Calculated properties

- Mn8Co [I4/mmm]: PET-OMat-S (machine-learned potential) (remark: not the ground state) heat of formation 0.0 eV/atom
- Zr5Ag(101) slab [P4/mmm], thickness t = 9.2 Å: HSE06 electronic density of states near the Fermi level (within about 0.2 eV) 0.853 states/eV per atom
- CdI2-type CaI2 [P-3m1]: r2SCAN+D3(BJ) hole effective mass (harmonic mean over directions) 0.760 m_e
- MnAu4Ag [P4/mmm], Ni substituting for Mn, 1 in 4: PBEsol+DMFT (remark: not the ground state) largest persistent d-electron local moment in the paramagnet 3.945 μ_B, largest instantaneous d-shell magnetic moment 4.024 μ_B
- MgScPd4Ga2 [R-3m], neutral Sc-on-Pd antisite (next to 4 Ga, 3 Mg and 1 Sc), 32-atom cell, from the pure elements: HSE06 (remark: doubtful: it includes the strain energy of another functional's geometry) defect formation energy 1.3 eV
- GdNiAl [P-62m]: r2SCAN volume per atom 18 Å^3/atom
- YPd2Sn, (110) film, about 7 Å thick, with Rh for the outermost Pd: HSE06 electronic density of states near the Fermi level (within about 0.2 eV) 0.571 states/eV per atom
- Sr4Ag [Fdd2], (010) surface, 7.5 Å film: HSE06 electronic density of states near the Fermi level (within about 0.2 eV) 0.731 states/eV per atom
- Mg4In5Ga, (001) film, about 14 Å thick (on the ordered crystal's own axes), with Al for the outermost In: PBEsol electronic density of states near the Fermi level (within about 0.2 eV) 0.412 states/eV per atom
- Bi2Sb4STe8 [Cm]: HSE06+D3 calculated Eg^dir 0.493 eV
- LiCdBO3 [P-1]: HSE06 cell length a 5.195 Å, unit-cell edge length b 5.237 Å, c-axis length 6.176 Å, ρ 4.449 g/cc, ⟨dNN⟩ 1.598 Å, min. internuclear distance 1.370 Å [observed: density = 4.5 g/cm³ (α, triclinic)]
- Sc4IrCu2In [R-3m], neutral Ir vacancy, 32-atom cell: r2SCAN electronic density of states near the Fermi level (within about 0.4 eV) 0.664 states/eV per atom
- Ti2VSe6 [C2/m]: PBEsol+SOC electronic density of states near the Fermi level (within about 0.4 eV) 0.512 states/eV per atom, largest local spin magnetic moment μ_spin 0.940 μ_B, largest single-atom μ_orb (magnitude) 0.016 μ_B
- Ir3Cu2(10-11) slab [R-3m], thickness t = 6.9 Å: PBEsol surface energy σ 2.7 J/m2
- MgSc2MoO6 [R3], Bi on the Mg site, 1 in every 4 substituted: r2SCAN total spin magnetic moment of the cell 9 μ_B, largest local spin magnetic moment μ_spin 1.786 μ_B
- VMoFe2 [P4/mmm], (110) surface, 7.7 Å film: SCAN+rVV10 (remark: doubtful: it includes the strain energy of another functional's geometry) surface energy σ 3.4 J/m2
- TaW3SSe7 [Cm]: rMGGAC (remark: doubtful: a reported test of magnetic order or of stability may not show what is said of it) electronic density of states near the Fermi level (within about 0.4 eV) 0.242 states/eV per atom
- Pb3S2Se [Immm], (100) surface, 8.4 Å film: HSE06 conduction band minimum below the vacuum level 3.1 eV
- Ir2CuO6 [P42/mnm]: r2SCAN electronic density of states near the Fermi level (within about 0.4 eV) 0.661 states/eV per atom
- Mg2Ir5B2Ge [P4/mbm], Ga on the B site, 1 in every 8 substituted: r2SCAN substitutional energy 2.1 eV
- MgZrF6 [Fm-3m], Bi substituting for Zr, 1 in 4: r2SCAN+rVV10 total spin magnetic moment of the cell 1 μ_B, largest local spin magnetic moment μ_spin 0.195 μ_B
- AuAg2SiSe4 [I-42m], Sb substituting for Si, 1 in 4: BLYP (remark: doubtful: it includes the strain energy of another functional's geometry) substitutional energy 1.1 eV
- AuCoF6 [P-1], ultrathin sheet, 1 layer thick: r2SCAN (remark: doubtful: it includes the strain energy of another functional's geometry) heat of formation -1.6 eV/atom
- Ti4Co7Ge6 [Im-3m], Zr on the Ti site, 1 in every 8 substituted: SG4 electronic density of states near the Fermi level (within about 0.4 eV) 0.744 states/eV per atom